Formula  Case  Theory  Remark  Ru 3d5/2 chemical shift referenced to the substrate's own Ru 3d5/2 line [eV]  ΔBE_initial(Ru 3d5/2) vs. substrate peak [eV]  Core-hole screening contribution to the Ru 3d5/2 BE shift relative to the substrate signal [eV]
pristine RuAl(110)  surface Ru atom (bonded to H, 6 Al and 4 Ru; level with the adsorbate-free surface's top heavy atom) beside reacted dicobalt hexacarbonyl tert-butylacetylene (split into C10H9Co2O4 (on Al and Ru), 2 × CO (on Ru) and H (on Ru)), θ = 1.00 nm⁻²  r²SCAN ΔSCF on r²SCAN+rVV10 geometries  its lab check passed, but had no case like this; other products may be lower  -0.10  -0.01  -0.09